DFT-PBEsol run on monoclinic In3GaScAlN6 in Cm, #8 finished: atomic volume = 13.7 Å3/atom